Lu3CP (#63)
functional: HSE06
calculated bandgap: 0.0 eV

TiTcPtAl (F-43m)
functional: vdW-DF2
bulk modulus: 181 GPa

Nb3MoSe2Te6 (#156)
functional: LDA
density of states N(E) averaged over approximately EF ± 0.4 eV: 0.666 states/eV per atom

C34H16 (#14), (001) in-plane biaxial strain of -2.25%, no out-of-plane cell relaxation
functional: HSE06+D3
calculated bandgap: 2.0 eV